Relaxed structures from a DFT study of Sb on Si's site at the Frank partial of vacancy type in Si (Fd-3m)

They can include metastable forms and reference structures, such as a clean host or a free molecule. Learned potentials proposed many of the starting structures, and made any amorphous part.

The defect in the dipole's cell (SbSi615, charge +1), relaxed in r2SCAN:
616
Lattice="21.269 -20.057 -2.2998 19.0102 20.057 1.6686 0 0 15.3992" pbc="T T T"
Si 31.865 -7.056 -0.557
Si 34.044 -6.058 -0.587
Si 34.06 -3.664 -0.606
Si 29.578 -3.18 -0.603
Si 36.29 -2.793 -0.622
Si 23.004 -13.382 -0.361
Si 23.031 -11.031 -0.365
Si 29.718 -10.597 -0.447
Si 25.259 -10.161 -0.395
Si 25.288 -7.803 -0.395
Si 20.738 -7.297 -0.357
Si 27.478 -6.805 -0.434
Si 20.727 -4.991 -0.352
Si 27.497 -4.432 -0.417
Si 22.928 -4.215 -0.361
Si 18.593 -1.136 -0.366
Si 18.458 -17.278 -0.33
Si 20.727 -16.522 -0.344
Si 20.749 -14.172 -0.34
Si 16.193 -13.318 -0.3
Si 16.203 -10.956 -0.293
Si 18.486 -10.339 -0.329
Si 18.498 -8.021 -0.336
Si 14.02 -6.879 -0.293
Si 14.036 -4.545 -0.329
Si 16.341 -4.169 -0.344
Si 22.751 -1.936 -0.29
Si 11.761 -9.709 -0.193
Si 11.73 -7.322 -0.163
Si 24.859 -1.114 -0.214
Si 7.359 -6.049 -0.084
Si 24.833 1.152 -0.117
Si 7.394 -3.632 -0.043
Si 9.663 -2.884 -0.048
Si 2.825 -0.381 0.042
Si 27.112 1.381 0.044
Si 7.314 0.44 0.129
Si 9.549 -0.347 0.24
Si 30.738 0.347 1.08
Si 32.974 -0.433 1.195
Si 30.737 -3.899 1.326
Si 32.916 -2.873 1.308
Si 13.178 -1.367 1.276
Si 39.712 -0.381 1.304
Si 37.466 0.394 1.282
Si 30.724 -6.328 1.371
Si 15.455 -1.137 1.433
Si 30.627 2.9 1.416
Si 32.894 3.662 1.372
Si 32.928 6.081 1.413
Si 26.375 -13.255 1.537
Si 26.4 -10.879 1.525
Si 28.581 -9.881 1.484
Si 28.616 -7.492 1.479
Si 24.124 -7.138 1.538
Si 26.307 -3.861 1.532
Si 15.43 1.128 1.53
Si 28.542 7.379 1.51
Si 28.519 9.761 1.526
Si 21.872 -17.287 1.578
Si 24.128 -16.488 1.569
Si 17.326 -14.123 1.615
Si 24.147 -14.125 1.561
Si 19.603 -13.421 1.589
Si 19.627 -11.082 1.591
Si 21.881 -10.314 1.564
Si 15.112 -10.093 1.639
Si 21.898 -7.982 1.563
Si 15.108 -7.749 1.626
Si 17.397 -7.242 1.592
Si 17.417 -4.944 1.581
Si 24.119 -4.81 1.555
Si 19.635 -4.227 1.576
Si 12.966 -3.654 1.594
Si 19.604 -1.921 1.568
Si 21.746 -1.15 1.631
Si 17.537 1.949 1.606
Si 26.256 6.911 1.618
Si 24.08 10.983 1.617
Si 24.096 13.345 1.625
Si 12.838 -10.642 1.713
Si 26.066 -1.573 1.716
Si 21.694 1.15 1.682
Si 17.355 4.228 1.679
Si 23.923 4.188 1.671
Si 12.774 4.421 1.738
Si 26.22 4.579 1.673
Si 19.554 5.007 1.671
Si 19.545 7.313 1.677
Si 14.992 7.807 1.713
Si 21.783 8.042 1.657
Si 15.026 10.166 1.714
Si 21.8 10.36 1.65
Si 17.253 11.042 1.685
Si 17.284 13.394 1.682
Si 19.539 14.187 1.662
Si 19.569 16.537 1.668
Si 21.841 17.292 1.66
Si 8.413 -6.989 1.826
Si 10.659 -6.366 1.787
Si 10.663 -3.948 1.835
Si 23.836 1.917 1.787
Si 12.803 6.799 1.753
Si 10.569 10.596 1.767
Si 3.98 -3.551 1.91
Si 6.25 -2.8 1.899
Si 4 2.801 1.944
Si 10.694 3.146 1.932
Si 6.235 3.661 1.934
Si 6.244 6.055 1.909
Si 8.422 7.056 1.877
Si 6.199 -0.387 2.029
Si 27.681 0.131 2.028
Si 3.962 0.408 1.979
Si 10.567 0.681 2.222
Si 29.716 -0.676 2.948
Si 12.606 -0.118 3.143
Si 34.089 0.402 3.144
Si 34.053 -3.655 3.236
Si 29.589 -3.145 3.239
Si 36.287 -2.791 3.227
Si 36.325 -0.396 3.192
Si 31.866 -7.056 3.294
Si 34.042 -6.051 3.261
Si 34.038 2.817 3.275
Si 36.309 3.57 3.262
Si 29.718 -10.597 3.402
Si 27.481 -6.795 3.416
Si 27.508 -4.417 3.43
Si 16.45 -1.901 3.379
Si 14.222 1.583 3.45
Si 29.616 3.981 3.359
Si 29.625 6.402 3.393
Si 31.869 7.026 3.352
Si 18.446 -17.277 3.511
Si 20.72 -16.522 3.503
Si 20.748 -14.172 3.509
Si 23.003 -13.382 3.488
Si 16.189 -13.321 3.547
Si 23.032 -11.03 3.484
Si 18.484 -10.34 3.52
Si 25.26 -10.158 3.455
Si 18.497 -8.022 3.513
Si 25.291 -7.799 3.455
Si 20.737 -7.298 3.493
Si 20.726 -4.992 3.498
Si 14.035 -4.546 3.52
Si 16.341 -4.17 3.505
Si 22.926 -4.216 3.489
Si 18.592 -1.136 3.483
Si 18.54 1.163 3.535
Si 25.17 7.778 3.549
Si 25.171 10.122 3.535
Si 27.442 10.682 3.467
Si 16.202 -10.958 3.555
Si 14.019 -6.88 3.556
Si 22.749 -1.937 3.56
Si 24.856 -1.114 3.635
Si 20.682 1.936 3.597
Si 27.312 3.674 3.582
Si 13.972 3.868 3.638
Si 20.641 4.242 3.594
Si 16.16 4.82 3.614
Si 22.855 4.965 3.594
Si 16.159 7.147 3.631
Si 22.882 7.263 3.58
Si 18.384 7.996 3.606
Si 18.404 10.328 3.606
Si 13.885 10.883 3.646
Si 20.656 11.1 3.58
Si 13.914 13.259 3.635
Si 20.684 13.439 3.582
Si 16.14 14.135 3.61
Si 22.96 14.143 3.558
Si 16.164 16.498 3.604
Si 18.42 17.299 3.596
Si 11.76 -9.712 3.655
Si 11.73 -7.324 3.686
Si 24.829 1.151 3.733
Si 11.668 7.492 3.69
Si 11.706 9.882 3.686
Si 7.358 -6.047 3.766
Si 7.394 -3.631 3.807
Si 9.664 -2.883 3.802
Si 9.563 6.323 3.8
Si 2.825 -0.381 3.892
Si 0.579 0.393 3.869
Si 27.107 1.384 3.892
Si 7.369 2.876 3.862
Si 9.55 3.893 3.85
Si 7.314 0.44 3.979
Si 9.549 -0.347 4.09
Si 30.737 0.359 4.925
Si 32.971 -0.43 5.04
Si 13.178 -1.367 5.125
Si 37.463 0.395 5.128
Si 30.724 -6.322 5.218
Si 30.737 -3.89 5.168
Si 32.916 -2.869 5.157
Si 39.709 -0.38 5.153
Si 30.622 2.902 5.222
Si 32.89 3.656 5.215
Si 28.581 -9.879 5.333
Si 28.617 -7.49 5.327
Si 15.455 -1.138 5.283
Si 32.925 6.076 5.257
Si 28.549 7.359 5.338
Si 21.872 -17.287 5.423
Si 24.128 -16.487 5.417
Si 24.148 -14.125 5.41
Si 19.602 -13.421 5.438
Si 26.375 -13.254 5.386
Si 19.627 -11.082 5.44
Si 26.401 -10.878 5.374
Si 21.881 -10.314 5.413
Si 21.898 -7.982 5.412
Si 17.397 -7.242 5.441
Si 24.125 -7.137 5.387
Si 17.416 -4.944 5.431
Si 24.121 -4.81 5.403
Si 19.634 -4.227 5.426
Si 26.309 -3.86 5.379
Si 12.966 -3.654 5.443
Si 19.602 -1.921 5.418
Si 15.43 1.127 5.38
Si 28.521 9.747 5.368
Si 17.325 -14.123 5.462
Si 15.111 -10.094 5.487
Si 15.107 -7.749 5.475
Si 21.744 -1.149 5.48
Si 21.692 1.151 5.532
Si 17.537 1.949 5.456
Si 17.352 4.227 5.529
Si 23.938 4.187 5.514
Si 26.242 4.57 5.501
Si 19.549 5.007 5.521
Si 26.262 6.905 5.465
Si 19.544 7.313 5.526
Si 21.782 8.042 5.507
Si 21.799 10.36 5.5
Si 17.253 11.042 5.535
Si 24.079 10.984 5.466
Si 24.095 13.345 5.474
Si 17.284 13.394 5.532
Si 19.539 14.187 5.512
Si 19.569 16.537 5.518
Si 21.841 17.292 5.51
Si 12.837 -10.643 5.561
Si 10.658 -6.367 5.636
Si 26.063 -1.573 5.565
Si 23.833 1.917 5.636
Si 12.774 4.421 5.588
Si 12.803 6.798 5.602
Si 14.993 7.806 5.564
Si 15.026 10.165 5.565
Si 10.569 10.596 5.617
Si 8.414 -6.99 5.672
Si 10.663 -3.948 5.685
Si 6.25 -2.8 5.749
Si 8.422 7.056 5.726
Si 3.98 -3.551 5.76
Si 3.963 0.408 5.829
Si 4.002 2.801 5.793
Si 10.694 3.146 5.782
Si 6.236 3.662 5.784
Si 6.245 6.056 5.759
Si 6.199 -0.388 5.879
Si 27.679 0.129 5.871
Si 10.567 0.681 6.072
Si 29.715 -0.678 6.787
Si 36.325 -0.396 7.04
Si 12.606 -0.118 6.993
Si 34.088 0.402 6.989
Si 31.867 -7.059 7.138
Si 34.042 -6.051 7.109
Si 34.054 -3.655 7.083
Si 29.589 -3.147 7.085
Si 36.287 -2.791 7.076
Si 34.037 2.817 7.119
Si 36.307 3.57 7.11
Si 16.45 -1.901 7.229
Si 29.615 3.979 7.169
Si 29.625 6.4 7.232
Si 31.869 7.025 7.195
Si 20.727 -16.521 7.349
Si 23.004 -13.382 7.337
Si 23.032 -11.03 7.333
Si 29.718 -10.597 7.251
Si 25.261 -10.158 7.304
Si 25.291 -7.799 7.304
Si 20.737 -7.298 7.342
Si 27.481 -6.795 7.264
Si 20.726 -4.992 7.347
Si 27.508 -4.417 7.278
Si 22.926 -4.216 7.337
Si 18.592 -1.136 7.334
Si 14.222 1.583 7.3
Si 27.442 10.68 7.307
Si 18.458 -17.278 7.352
Si 20.749 -14.171 7.357
Si 16.192 -13.319 7.395
Si 16.202 -10.957 7.404
Si 18.485 -10.34 7.37
Si 18.498 -8.022 7.363
Si 14.019 -6.88 7.405
Si 14.035 -4.546 7.37
Si 16.34 -4.17 7.355
Si 22.745 -1.937 7.409
Si 18.54 1.163 7.385
Si 20.682 1.936 7.448
Si 27.313 3.672 7.423
Si 20.642 4.242 7.44
Si 22.856 4.965 7.433
Si 22.883 7.262 7.427
Si 25.171 7.777 7.393
Si 25.171 10.121 7.382
Si 20.656 11.1 7.43
Si 20.685 13.438 7.432
Si 22.961 14.143 7.407
Si 18.419 17.3 7.445
Si 11.76 -9.711 7.502
Si 11.73 -7.323 7.535
Si 24.852 -1.115 7.482
Si 13.972 3.868 7.489
Si 16.16 4.82 7.465
Si 16.159 7.146 7.481
Si 11.669 7.491 7.54
Si 18.384 7.996 7.456
Si 11.707 9.88 7.534
Si 18.404 10.328 7.456
Si 13.885 10.885 7.494
Si 13.914 13.261 7.482
Si 16.14 14.136 7.459
Si 16.162 16.499 7.452
Si 7.359 -6.05 7.614
Si 24.829 1.151 7.582
Si 9.563 6.323 7.65
Si 7.394 -3.632 7.656
Si 9.663 -2.884 7.652
Si 2.825 -0.381 7.741
Si 0.579 0.393 7.716
Si 27.107 1.382 7.736
Si 7.369 2.876 7.713
Si 9.55 3.893 7.7
Si 7.314 0.44 7.829
Si 9.549 -0.347 7.94
Si 30.735 0.348 8.766
Si 32.972 -0.434 8.885
Si 30.741 -3.905 9.008
Si 32.917 -2.874 9.006
Si 13.178 -1.367 8.975
Si 39.712 -0.381 9.002
Si 37.466 0.394 8.975
Si 30.624 2.902 9.033
Si 30.726 -6.332 9.063
Si 15.455 -1.138 9.133
Si 32.892 3.662 9.059
Si 32.927 6.08 9.101
Si 26.375 -13.255 9.236
Si 26.4 -10.879 9.223
Si 28.581 -9.882 9.182
Si 28.616 -7.493 9.175
Si 24.124 -7.138 9.236
Si 26.307 -3.864 9.226
Si 15.43 1.127 9.23
Si 28.543 7.373 9.17
Si 28.519 9.757 9.213
Si 21.87 -17.287 9.274
Si 24.127 -16.488 9.268
Si 17.329 -14.119 9.309
Si 24.147 -14.125 9.26
Si 19.606 -13.419 9.287
Si 19.629 -11.081 9.289
Si 21.882 -10.314 9.263
Si 15.114 -10.091 9.337
Si 21.898 -7.982 9.262
Si 15.108 -7.747 9.325
Si 17.398 -7.241 9.291
Si 17.417 -4.943 9.281
Si 24.118 -4.811 9.252
Si 19.635 -4.226 9.275
Si 12.966 -3.654 9.293
Si 19.603 -1.921 9.268
Si 21.745 -1.149 9.331
Si 17.537 1.949 9.306
Si 26.225 4.575 9.333
Si 26.258 6.909 9.313
Si 21.8 10.36 9.35
Si 24.08 10.983 9.315
Si 24.096 13.344 9.324
Si 12.839 -10.638 9.411
Si 26.053 -1.578 9.413
Si 21.694 1.15 9.383
Si 17.355 4.228 9.379
Si 23.926 4.188 9.357
Si 12.774 4.421 9.438
Si 19.554 5.007 9.37
Si 19.545 7.313 9.376
Si 14.992 7.806 9.413
Si 21.783 8.042 9.355
Si 15.026 10.165 9.413
Si 17.253 11.042 9.385
Si 17.284 13.394 9.381
Si 19.539 14.187 9.361
Si 19.569 16.537 9.367
Si 21.841 17.292 9.36
Si 8.414 -6.992 9.523
Si 10.659 -6.367 9.486
Si 10.663 -3.948 9.535
Si 23.835 1.917 9.486
Si 12.803 6.798 9.452
Si 10.57 10.595 9.464
Si 3.98 -3.551 9.609
Si 6.25 -2.801 9.598
Si 4 2.801 9.643
Si 10.694 3.146 9.632
Si 6.235 3.661 9.634
Si 6.244 6.055 9.608
Si 8.422 7.055 9.576
Si 6.199 -0.388 9.728
Si 27.668 0.124 9.717
Si 3.962 0.408 9.678
Si 10.567 0.681 9.922
Si 29.696 -0.738 10.591
Si 12.605 -0.118 10.843
Si 34.096 0.397 10.832
Si 34.059 -3.665 10.928
Si 29.585 -3.187 10.926
Si 36.29 -2.793 10.926
Si 36.332 -0.399 10.889
Si 34.068 2.814 10.944
Si 29.54 4.047 10.895
Si 31.865 -7.057 10.99
Si 34.044 -6.058 10.957
Si 36.33 3.573 10.952
Si 31.875 7.03 11.039
Si 29.718 -10.597 11.101
Si 27.479 -6.805 11.114
Si 27.498 -4.431 11.127
Si 16.451 -1.9 11.079
Si 29.619 6.444 11.074
Si 18.452 -17.279 11.21
Si 20.723 -16.522 11.202
Si 20.748 -14.172 11.208
Si 23.004 -13.383 11.188
Si 16.209 -13.306 11.247
Si 23.031 -11.031 11.183
Si 18.491 -10.335 11.22
Si 25.26 -10.161 11.154
Si 18.5 -8.017 11.213
Si 25.288 -7.803 11.154
Si 20.739 -7.295 11.192
Si 20.728 -4.989 11.197
Si 14.036 -4.546 11.22
Si 16.341 -4.169 11.205
Si 22.928 -4.214 11.188
Si 18.592 -1.136 11.184
Si 18.541 1.164 11.235
Si 14.222 1.583 11.15
Si 25.17 7.778 11.242
Si 25.171 10.122 11.232
Si 27.443 10.678 11.159
Si 16.209 -10.946 11.255
Si 14.02 -6.879 11.255
Si 22.748 -1.935 11.261
Si 24.856 -1.114 11.336
Si 20.682 1.937 11.298
Si 27.272 3.673 11.261
Si 13.973 3.868 11.338
Si 20.646 4.242 11.292
Si 16.161 4.82 11.314
Si 22.861 4.965 11.286
Si 16.159 7.147 11.33
Si 22.883 7.263 11.277
Si 18.384 7.996 11.306
Si 18.404 10.328 11.305
Si 13.885 10.883 11.343
Si 20.657 11.1 11.28
Si 13.915 13.258 11.33
Si 20.685 13.438 11.281
Si 16.14 14.134 11.309
Si 22.961 14.143 11.257
Si 16.163 16.498 11.3
Si 18.42 17.299 11.294
Si 11.761 -9.71 11.354
Si 11.73 -7.322 11.386
Si 24.834 1.153 11.432
Si 11.668 7.492 11.39
Si 11.706 9.881 11.384
Si 7.359 -6.05 11.465
Si 7.394 -3.633 11.506
Si 9.663 -2.884 11.502
Si 9.55 3.893 11.55
Si 9.562 6.323 11.499
Si 2.825 -0.381 11.591
Si 0.579 0.393 11.567
Si 27.117 1.379 11.587
Si 7.369 2.876 11.562
Si 7.314 0.44 11.679
Si 9.549 -0.347 11.79
Si 30.748 0.101 12.606
Si 33.024 -0.467 12.74
Si 13.178 -1.367 12.825
Si 37.465 0.394 12.828
Si 30.724 -6.329 12.918
Si 30.734 -3.898 12.87
Si 32.93 -2.9 12.858
Si 39.711 -0.381 12.852
Sb 30.591 2.848 12.944
Si 33.048 3.709 12.913
Si 28.581 -9.882 13.033
Si 28.615 -7.494 13.027
Si 15.455 -1.137 12.983
Si 32.939 6.115 12.956
Si 28.54 7.37 13.037
Si 21.87 -17.287 13.125
Si 24.127 -16.488 13.118
Si 24.147 -14.125 13.11
Si 19.606 -13.419 13.139
Si 26.375 -13.256 13.086
Si 19.629 -11.081 13.14
Si 26.4 -10.88 13.074
Si 21.883 -10.314 13.113
Si 21.898 -7.982 13.112
Si 17.399 -7.24 13.141
Si 24.125 -7.138 13.087
Si 17.418 -4.942 13.131
Si 24.12 -4.81 13.103
Si 19.636 -4.225 13.126
Si 26.31 -3.863 13.079
Si 12.966 -3.654 13.143
Si 19.604 -1.92 13.118
Si 15.43 1.128 13.08
Si 28.521 9.755 13.067
Si 17.329 -14.12 13.167
Si 15.116 -10.089 13.189
Si 15.109 -7.745 13.175
Si 21.746 -1.148 13.182
Si 21.696 1.152 13.231
Si 17.537 1.95 13.156
Si 17.355 4.228 13.229
Si 23.936 4.188 13.212
Si 26.238 4.581 13.198
Si 19.554 5.007 13.22
Si 26.255 6.913 13.165
Si 19.545 7.313 13.226
Si 21.783 8.042 13.206
Si 21.8 10.36 13.199
Si 17.253 11.042 13.235
Si 24.08 10.983 13.165
Si 24.096 13.344 13.174
Si 17.284 13.394 13.23
Si 19.539 14.187 13.211
Si 19.569 16.537 13.217
Si 21.841 17.292 13.21
Si 12.841 -10.634 13.262
Si 10.659 -6.366 13.336
Si 26.066 -1.574 13.264
Si 23.838 1.918 13.336
Si 12.774 4.421 13.288
Si 12.803 6.799 13.302
Si 14.992 7.807 13.263
Si 15.026 10.166 13.263
Si 10.569 10.596 13.315
Si 8.414 -6.991 13.374
Si 10.663 -3.948 13.385
Si 6.25 -2.801 13.448
Si 8.422 7.055 13.426
Si 3.98 -3.551 13.459
Si 3.962 0.408 13.528
Si 4 2.801 13.493
Si 10.694 3.146 13.481
Si 6.234 3.661 13.484
Si 6.244 6.055 13.458
Si 6.199 -0.388 13.578
Si 27.683 0.131 13.573
Si 10.567 0.681 13.772
Si 29.692 -0.726 14.526
Si 36.332 -0.399 14.743
Si 12.605 -0.118 14.692
Si 34.096 0.396 14.7
Si 34.068 2.812 14.849
Si 36.331 3.572 14.82
Si 16.451 -1.9 14.929
Si 31.878 7.034 14.907
Si 14.222 1.583 15
Si 29.619 6.462 14.956
Si 27.443 10.679 15.012
Si 18.542 1.164 15.084
Si 20.683 1.937 15.147
Si 27.259 3.678 15.147
Si 29.54 4.07 15.064
Si 20.646 4.242 15.141
Si 22.861 4.965 15.138
Si 22.882 7.263 15.128
Si 25.17 7.779 15.098
Si 25.171 10.123 15.083
Si 20.657 11.1 15.13
Si 20.685 13.438 15.131
Si 22.961 14.143 15.107
Si 18.42 17.299 15.145
Si 13.973 3.868 15.188
Si 16.161 4.82 15.164
Si 16.159 7.147 15.18
Si 11.668 7.492 15.24
Si 18.384 7.996 15.155
Si 11.706 9.882 15.234
Si 18.404 10.328 15.155
Si 13.885 10.883 15.194
Si 13.914 13.26 15.182
Si 16.14 14.134 15.159
Si 16.163 16.497 15.151
Si 9.562 6.323 15.349
Si 0.578 0.393 15.417
Si 7.369 2.876 15.412
Si 9.55 3.893 15.4
